Simulation summary

MgCd2CuO4 (Cmmm)
functional: HSE06
conduction-band effective mass: 0.26 m₀